* [Zr(OH)2(H2O)6]²⁺(aq) + NH3(aq) ⇌ [Zr(NH3)(OH)2(H2O)5]²⁺(aq) + H2O: r2SCAN-D4/SMD//B3LYP-D4 with no outer waters (remark: not checked against measurements, and ωB97M-V/SMD's mean absolute error on binding constants is 8.1 log units) decadic logarithm of K_eq at 25 °C 2.8